monoclinic HfO₂ (P2₁/c), complex of a Ba-for-Hf substitution and a Sc-for-Hf substitution / PBE0 (remark: the host may rearrange around Ba_Hf–Sc_Hf(-1)) / metastable double acceptor level (-1/-2) above Ev: 2.51 eV